First-principles data

HSE06 hybrid DFT predicts that Ag$_{2}$InScO$_{4}$ [P-3m1] has a computed minimum direct band gap of 3.110 eV.